| Formula | Space group | System | Functional | Remark | Result |
|---|---|---|---|---|---|
| hydroxylated monoclinic ZrO2(-111), with 4.5 bridging OH per nm² | - | surface O atom (bonded to H and Zr; accepting an H bond from O; 0.4 Å above the adsorbate-free surface's top heavy atom) beside intact adsorbed MeSO3H, coverage 0.75 per nm² | r2SCAN ΔSCF on r2SCAN+rVV10 geometries | its lab check passed, but had no case like this; at best metastable, as a reacted form is lower; a bond of the surface opens | binding energy Eb of the oxygen 1s level with respect to the vacuum level of the surface without adsorbates (calibrated to one measured line) 535.38 eV; O 1s chemical shift referenced to the substrate's own O 1s line 0.72 eV; initial-state term of ΔEB(O 1s) relative to the substrate line -0.30 eV; ΔBE_final(O 1s) vs. substrate peak 1.02 eV |
| gaseous In(iPr-fmd)2 | - | name: bis(N,N'-diisopropylformamidinato)indium | G0W0@ωB97X-D3(BJ)//ωB97X-D3(BJ) | not checked against measurements | ionization energy of occupied level 1, counted from the highest, degenerate levels grouped 6.5 eV; ionization energy of occupied level 2, counted from the highest, degenerate levels grouped 7.6 eV; ionization energy of occupied level 3, counted from the highest, degenerate levels grouped 9.5 eV; ionization energy of occupied level 4, counted from the highest, degenerate levels grouped 9.6 eV; ionization energy of occupied level 5, counted from the highest, degenerate levels grouped 9.8 eV; ionization energy of occupied level 6, counted from the highest, degenerate levels grouped 10.2 eV |
| interstitial O2 molecule in a-InGaZnO of composition In:Ga:Zn = 3:1:1 | - | - | HISS | a learned potential made the glass; not checked against measurements, and a related check on crystals missed | standard deviation over sites beside voids of the effective correlation energy U 0.45 eV |
| amorphous In-Ga-Zn oxide (In:Ga:Zn = 3:1:2) | - | O atom (bonded to 4 In; 3.60 Å from the defect) at interstitial H (charge -1; as H on metal; nearest metals In at 1.9 Å, In at 2.0 Å, Zn at 2.3 Å, Zn at 2.8 Å and In at 3.2 Å) | r2SCAN meta-GGA | not checked against measurements; a learned potential made the glass; usually not the lowest form at this charge; without the cell's charged background, about 0.2 eV higher per unit of positive charge; with the core hole its sign may differ | O 1s binding energy shift in the initial-state approximation, relative to the O mean in the pristine film 0.09 eV; change in the atom's initial-state O 1s binding energy on introducing the defect -0.14 eV |
| adsorbed Cl atom on the mixed Co–Si termination of CoSi(100) in the presence of preadsorbed I (5.1 atoms nm⁻²) | - | surface cell area 1.17 nm² | rev-vdW-DF2 | this method missed its lab check on clean surfaces; the layer rearranges into a higher form than its reference, and a lower one may exist; the search may have missed a lower arrangement of the layer | ΔE_ads (negative for stable adsorption) -2.41 eV; adsorption energy relative to that on the clean surface (positive = destabilized) 1.04 eV |
| amorphous 4:1:1 indium-gallium-zinc oxide | - | In atom (bonded to 6 O; 3.90 Å from the defect) at an O vacancy holding one H (charge -1; as H on metal; the missing O was bonded to 1 In and 2 Ga; nearest metals Ga at 1.6 Å, In at 1.7 Å, Ga at 2.1 Å, In at 3.5 Å and In at 3.6 Å) | r2SCAN meta-GGA | not checked against measurements; a learned potential made the glass; it may ionize in a larger cell; metals trap two of the electrons, and in HSE06 such forms are almost never as stable as charge +1; without the cell's charged background, about 0.2 eV higher per unit of positive charge; with the core hole its sign may differ | In 1s binding energy shift in the initial-state approximation, relative to the In mean in the pristine film 0.18 eV; change in the atom's initial-state In 1s binding energy on introducing the defect -0.12 eV |
| α-alumina | - | Zn_{Al}–Mg_{Al} center, charge +1, spin 3/2, about C1 symmetry, nucleus: O with 3 Al at 1.88 to 1.99 Å and 1 Zn at 2.07 Å, 4.72 Å from the atom with the most spin | HSE06 hybrid DFT | - | smallest-magnitude principal value of the ¹⁷O hyperfine tensor 3.57 MHz; ¹⁷O HFC principal value Aii (second largest in magnitude) 3.87 MHz; ¹⁷O principal hyperfine coupling constant (largest in magnitude) -39.2 MHz; core-polarization contribution to the ¹⁷O isotropic hyperfine coupling constant 12.1 MHz |
| surface reaction CHCHCHC* + O* ⟶ CCHCHC* + OH* on the Rh(100) slab | - | - | rev-vdW-DF2 | not checked against measurements | reaction energy with each species adsorbed separately -0.44 eV |
| reaction Si2Cl6* → SiCl2SiCl3* + Cl* on Si-terminated PtSi(011) (axes b < a < c) precovered with 3.8 CH2CHCH2 per nm² | - | surface cell area 1.58 nm² | RPBE//rev-vdW-DF2 | the barrier may be too high, as the path starts above the reactants' lowest state; the barrier may be too low, as DFT didn't follow the whole path | saddle-point energy with respect to the gaseous reactant 1.61 eV |
| rhombohedral perovskite lanthanum aluminate | - | Va_{O}–Hf_{Al} center, most stable geometry for each charge state | DD-r2SCAN | rough, as the host's stress is far from linear; the supercell may bias an open shell's anisotropy; not checked against measurements | strain derivative of the formation energy in charge state 0 under tensile biaxial strain in the (001) plane -266 meV/%; dE_f/dε for uniaxial stress ∥ [100] (ε > 0 in tension, q = 0, min. over orientations) -102 meV/%; strain sensitivity of the defect formation energy under [100] uniaxial tensile stress, signed maximum over orientations (q = 0) -15 meV/% |
| gaseous AlI3 | - | name: aluminium triiodide | binary-encounter-Bethe (BEB) theory on G0W0 levels//ωB97X-D3(BJ) | not checked against measurements | kiz (Maxwellian, Te = 2 eV) 9.4e-16 m³/s; kiz (Maxwellian, Te = 3 eV) 7.1e-15 m³/s; kiz (Maxwellian, Te = 5 eV) 4e-14 m³/s; kiz (Maxwellian, Te = 10 eV) 1.8e-13 m³/s |
| hexagonal lanthanum oxide | - | point defect Fe_{La}, net spin moment: 6 μB for charge +1, 5 μB for charge 0 | r2SCAN meta-GGA | the spin is unsure; the host also self-traps holes; from an extrapolated curve; such barriers missed their lab check, and real ones can be far lower | classical barrier to hole trapping by the defect in charge state 0, from configuration-coordinate curves 0.15 eV; hole capture barrier from Marcus theory (initial charge state 0) 0.17 eV |
| protolytic elimination of C2H6 from GaH2(C2H5) + H2 to form GaH3 in the gas phase | - | - | transition-state theory with Eckart tunneling on CCSD(T)//ωB97X-D3(BJ) | the same calculation in ωB97M-V missed its lab check on rates; its basis overbinds saddles with such heavy atoms, so the barrier is probably too low | base-10 logarithm of the limiting high-pressure rate constant k∞ in cm³ molecule⁻¹ s⁻¹ at 100 °C -29.5; base-10 logarithm of the limiting high-pressure rate constant k∞ in cm³ molecule⁻¹ s⁻¹ at 200 °C -26.0; base-10 logarithm of the limiting high-pressure rate constant k∞ in cm³ molecule⁻¹ s⁻¹ at 300 °C -23.6; base-10 logarithm of the limiting high-pressure rate constant k∞ in cm³ molecule⁻¹ s⁻¹ at 400 °C -21.9 |
| α-cristobalite SiO2(101) with 4.9 silicon–hydrogen bonds per nm² | - | recoil ejection of Si from the surface, momentum imparted along the outward normal to Si lying 2.36 Å below the uppermost atom and held to the surface by 4 Si-O bonds, 1.63 nm² surface cell at 0 K | r2SCAN meta-GGA | - | ⟨d(Si-O)⟩ to the surface before the kick 1.62 Å; pre-kick Bader charge of the kicked Si 3.23 e; pre-recoil average Bader net charge of the oxygen atoms bonded to it -1.62 e |
| beta-silicon nitride | P63/m | point defect Ir_{i}, charge 0, spin 1/2, about C1 symmetry, nucleus: N with 3 Si at 1.74 to 1.79 Å and 1 Ir at 2.43 Å, 2.43 Å from the atom with the most spin | HSE06 hybrid DFT | - | l = 1 component of the spin population in the atom's PAW sphere 0.080 electrons |
| O_i near the a-Al2O3/a-SiO2 interface | - | charge-dependent bonding (0: 1 Al + 1 Si, -2: 3 Al), 2.7 Å within a-Al2O3 from interface 1 | HSE06 hybrid DFT | one site in one model; includes a wider rearrangement of the stack; the defect moves or rebonds away from this site; not converged with the cell's size; this method missed its lab check | ε(0/-2) − E_VBM, a-Al2O3 1.25 eV; (0/-2) charge transition level below the CBM of amorphous Al2O3 4.19 eV; ε(0/-2) − E_VBM, a-SiO2 1.77 eV; (0/-2) charge transition level below the CBM of amorphous SiO2 5.70 eV |
| homogeneous gas reaction Ga(C2H5)3 + NH2 → Ga(C2H4)(C2H5)2 + NH3 (abstraction route) | - | - | transition-state theory with Eckart tunneling on r2SCAN-D4//ωB97X-D3(BJ) | overstated, as the saddle lies below the reactants | base-10 logarithm of the limiting high-pressure rate constant k∞ in cm³ molecule⁻¹ s⁻¹ at 100 °C -9.2; base-10 logarithm of the limiting high-pressure rate constant k∞ in cm³ molecule⁻¹ s⁻¹ at 200 °C -9.2; base-10 logarithm of the limiting high-pressure rate constant k∞ in cm³ molecule⁻¹ s⁻¹ at 300 °C -9.1; base-10 logarithm of the limiting high-pressure rate constant k∞ in cm³ molecule⁻¹ s⁻¹ at 400 °C -9.2 |
| MoN | Pnma | Bi on Mo's site | optB86b-vdW on r2SCAN geometries | not checked against measurements; the perfect host can distort, which makes this less sure | Bi impurity formation energy, referenced to bulk Bi and bulk Mo 5.90 eV |
| gaseous Mn2(CO)10 | - | name: dimanganese decacarbonyl | binary-encounter-Bethe (BEB) theory on G0W0 levels//ωB97X-D3(BJ) | not checked against measurements | total electron ionization cross section at 50 eV 32.1 Å²; total electron ionization cross section at 70 eV 36.2 Å²; total electron ionization cross section at 100 eV 37.4 Å²; total electron ionization cross section at 200 eV 32.6 Å²; total electron ionization cross section at 500 eV 20.8 Å²; total electron ionization cross section at 1000 eV 13.0 Å² |
| O on C's site with added H near the interface of nitrided SiO2 on the polar faces of 4H-SiC | - | 3.3 Å deep on the 4H-SiC side of interface 1, nitrided SiO2/Si-face 4H-SiC(0001) | HISS | one site in one model; one charge is only metastable; the same calculation in HSE06 missed its lab check | +2/+1 CTL referenced to the 4H-SiC VBM -1.08 eV |
| 3C-silicon carbide | F-43m | substitutional vanadium impurity at the Si site, 3C, Q = 0, total spin 1/2, approximately D2d site symmetry | r2SCAN on HSE06 geometries | - | net unpaired spin on all carbon atoms combined -0.05 electrons; net unpaired spin on all silicon atoms combined 0.08 electrons; net unpaired spin on all vanadium atoms combined 0.97 electrons |
| clean InP(110) | - | reaction H2Se(g) → SeH* + H* (dissociative adsorption; SeH goes to the In atom and H to the P atom) at two bonded surface atoms (bare In and bare P), 1.47 nm² cell | transition-state theory on r2SCAN+rVV10 | this method missed its lab check on barriers | decadic logarithm of the rate per available site in 1/s, from the gas phase over the barrier, at 1 Torr and 400 °C 4.2; decadic logarithm of the rate per available site in 1/s, from the gas phase over the barrier, at 1 Torr and 550 °C 4.0; decadic logarithm of the rate per available site in 1/s, from the gas phase over the barrier, at 1 Torr and 700 °C 3.8; lg(k/s⁻¹), adsorbed state → TS, at 400 °C 8.4; lg(k/s⁻¹), adsorbed state → TS, at 550 °C 9.3; lg(k/s⁻¹), adsorbed state → TS, at 700 °C 9.9 |
| C-doped GaSb (F-43m, 5.5×10²⁰ cm⁻³, 3.12% of Sb sites substituted) | - | neutral dopants in a periodic supercell, lattice constants fixed at the undoped r2SCAN+rVV10 values, without SOC | LAK on r2SCAN geometries | not checked against measurements | zone-folding-corrected Fermi velocity ratio vF(doped)/vF(undoped band) 0.97; Bloch character of the unfolded band at the Fermi energy 91 %; C band character at EF 0.7 %; replaced-atom character of the undoped band at the Fermi surface 2.4 % |
| bare Ir(111) | - | band of the Ir-H stretch of IrH bonded to 9 Ir (one mode per cell) at the reacting site after the step OH* → O* + H* (earlier: OH is adsorbed alone), 1.0 nm² cell | r2SCAN+rVV10 | such values missed their lab check in r2SCAN+rVV10; the product may have lower forms | band position (harmonic approximation) 2199 cm⁻¹; ν_anh (Morse estimate) 2116 cm⁻¹; harmonic wavenumber with deuterium substituted for hydrogen 1559 cm⁻¹ |